r2SCAN+U run on BaSrCoWO6 (F-43m) finished: formation energy = -2.62 eV per atom
DFT (LDA) run on Ba2Pt3O8 (C2/m, no. 12), compare: mixture finished: volume in LDA = 14.70 Å³ per atom, formation energy in LDA = -1.590 eV per atom